| Crystal | Symmetry | Method | Remark | Alloy formation enthalpy from the P21 parent compounds WMoO₆ and CrMoO₆ [meV/atom] |
|---|---|---|---|---|
| CrWMo2O12 | P1 | PBE+U | doubtful: the cell and its end members may not have kept one structure | 30.16 |